{"compound": "Ti₅Ge", "space_group": "#12", "method": "optB88-vdW", "near-Fermi-level density of states (DOS, window half-width ≈ 0.4 eV) [states/eV per atom]": 1.287}
{"compound": "SrAg2Al3", "space_group": "P6/mmm", "system": "Cu substituting for Ag, 1 in 12", "method": "HSEsol", "near-Fermi-level density of states (DOS, window half-width ≈ 0.4 eV) [states/eV per atom]": 0.229}
{"compound": "NbNi17", "space_group": "Amm2", "system": "close pair", "method": "r2SCAN", "near-Fermi-level density of states (DOS, window half-width ≈ 0.4 eV) [states/eV per atom]": 1.326, "spin polarization near EF [%]": -64.85, "net μ_spin per cell [μB]": 17.25, "largest atomic spin magnetic moment [μB]": 0.712}
{"compound": "Al₂Cu₈AgPt", "space_group": "#1", "system": "Li_Ag, 1/4 substitution", "method": "HSE06", "near-Fermi-level density of states (DOS, window half-width ≈ 0.4 eV) [states/eV per atom]": 0.227}
{"compound": "ordered Si₃.₅Ge₁.₅C₂", "space_group": "#1", "method": "r2SCAN", "near-Fermi-level density of states (DOS, window half-width ≈ 0.4 eV) [states/eV per atom]": 0.131}
{"compound": "Zr₅Sb₃S", "space_group": "#193", "system": "Mo_Sb, 1/12 substitution", "method": "r²SCAN+SOC", "near-Fermi-level density of states (DOS, window half-width ≈ 0.4 eV) [states/eV per atom]": 0.564}
{"compound": "Nb2CoRh", "space_group": "C2/m", "method": "r²SCAN+rVV10", "near-Fermi-level density of states (DOS, window half-width ≈ 0.4 eV) [states/eV per atom]": 0.967}
{"compound": "TiHf₂CN₂", "space_group": "#164", "system": "N_C×, 24 atoms/cell", "method": "r2SCAN", "near-Fermi-level density of states (DOS, window half-width ≈ 0.4 eV) [states/eV per atom]": 0.326}
{"compound": "Sc4C2SbP", "space_group": "P-6m2", "system": "neutral Sb interstitial, 32-atom cell", "method": "LDA", "near-Fermi-level density of states (DOS, window half-width ≈ 0.4 eV) [states/eV per atom]": 0.236}
{"compound": "HfCuGaAl", "space_group": "Pmmm", "system": "Zn substituting for Ga, 1 in 8", "method": "HISS", "near-Fermi-level density of states (DOS, window half-width ≈ 0.4 eV) [states/eV per atom]": 0.264}
{"compound": "Pt₈Nb", "space_group": "#139", "method": "HISS", "near-Fermi-level density of states (DOS, window half-width ≈ 0.4 eV) [states/eV per atom]": 0.624}
{"compound": "ZnCoRhTa", "space_group": "#216", "system": "Ta_Co×, 32 atoms/cell", "method": "BEEF-vdW", "near-Fermi-level density of states (DOS, window half-width ≈ 0.4 eV) [states/eV per atom]": 0.645, "spin polarization near EF [%]": 7.48, "net μ_spin per cell [μB]": 4.103, "largest atomic spin magnetic moment [μB]": 0.723}